Simulation summary

[r2SCAN] F on O's site in amorphous InGaZnO4, at an O site originally bonded to Zn at 1.97 Å, Ga at 2.01 Å, In at 2.11 Å, In at 2.54 Å (remark: a learned potential made the glass; not checked against measurements; one site in one model): incorporation energy of ½F2 into the O vacancy (initial charge 0, final charge +1, Fermi energy at the CBM, negative if exothermic) = -4.93 eV, incorporation energy of ½F2 into the O vacancy (initial charge +2, final charge +1, Fermi energy at the CBM, negative if exothermic) = -4.92 eV
[r2SCAN ΔSCF on r2SCAN+rVV10 geometries] bare Ru(0001) surface, O atom (in CHO2; bonded to C, and to Ru of the surface) of reacted HCOOH (split into CHO2 (on Ru) and H (on Ru)), adsorbed at an areal density of 0.99/nm² (remark: not checked against measurements; other products may be lower): O 1s BE shift (after adding the work function of the surface without adsorbates, reference: O attached to C in HCOOH vapor) = -2.77 eV, initial-state contribution to the O 1s core-level shift relative to O bonded to C in gas-phase HCOOH, with the work function of the adsorbate-free surface added = 1.40 eV, final-state relaxation contribution to the O 1s chemical shift from oxygen bonded to carbon in the free HCOOH molecule, vacuum-referenced by adding the adsorbate-free surface's work function = -4.17 eV
[HSE06] one N atom replacing one O atom in amorphous In-Ga-Zn oxide (In:Ga:Zn atomic ratio 1:1:4), at the oxygen site bound to zinc at 1.90 and 1.91 Å and to indium at 2.07 Å before defect formation (remark: a learned potential made the glass; not checked against measurements, and a related check on crystals missed; a single hole may be bound too weakly; one site in one model; may include the glass's own relaxation; includes a lasting rearrangement of the glass): effective electron correlation energy (U) = 0.50 eV
[RPBE//r2SCAN+rVV10] amorphous SiO2 with 4.1 OH per nm², etch step (*O)3Si(OH) + HF(g) + HF(g) → (*O)2SiF(OH) + *OH + HF(g) (HF breaking the Si-O back bond, with a second HF as the proton's relay), at a site where one Si atom starts bonded to O at 1.60, O at 1.63, O at 1.64, O at 1.64 Å, 1.45 nm² cell (remark: not checked against measurements; one patch of a glass that a learned potential made; one site of one small amorphous model; the surface is metastable, as it has a lower form): co-adsorption energy of both molecules before reaction (negative if bound) = -0.31 eV, energy of reaction between the separated reactants and the separated products = -0.51 eV, reaction energy ΔE = E(separated products) − E(separated reactants), best site found = -1.27 eV, energy of reaction from the isolated reactants to the adsorbed products, without desorption = -0.58 eV
[detailed balance with unit sticking on optB88-vdW//rev-vdW-DF2] CH2CCH2 surface species on a RuAl(100) slab with aluminum termination (remark: the same calculation in rev-vdW-DF2 missed its lab check on binding energies): log10 of the desorption rate constant in s⁻¹ at 200 °C = -1.4, log10 of the desorption rate constant in s⁻¹ at 300 °C = 1.9, log10 of the desorption rate constant in s⁻¹ at 400 °C = 4.1
[rev-vdW-DF2] splitting of chemisorbed SiBr2 into adsorbed SiBr and a bromine adatom on Si-terminated C54-type TiSi2(111) (remark: not checked against measurements): reaction energy E_rxn, non-interacting separate adsorbates = -0.01 eV
[HSE06 (partly with r2SCAN force constants) + T-matrix and Boltzmann transport] C (space group Fd-3m), O on C's site, charge -1, 1 unpaired electron, no free-carrier scattering, 1e20 defects/cm³ (remark: the same calculation in r2SCAN missed its lab check on dopants that give free carriers; leaves out scattering by the defect's spin or reorientation; rough, as its spin state depends on the k-points): average phonon-defect scattering rate at 4 THz due to the mass difference only = 0.0045 ns⁻¹, average phonon-defect scattering rate at 6 THz due to the mass difference only = 0.024 ns⁻¹, average phonon-defect scattering rate at 8 THz due to the mass difference only = 0.085 ns⁻¹, average phonon-defect scattering rate at 12 THz due to the mass difference only = 0.60 ns⁻¹, average phonon-defect scattering rate at 16 THz due to the mass difference only = 3.7 ns⁻¹, average phonon-defect scattering rate at 24 THz due to the mass difference only = 10 ns⁻¹
[CCSD(T)//ωB97X-D3(BJ)] gas-phase DEA pathway from Ge(SiH3)2 to the fragment anion SiH3⁻ and its neutral counterpart Ge(SiH3) (remark: not checked against measurements): thermochemical threshold Eth(0 K) = 1.10 eV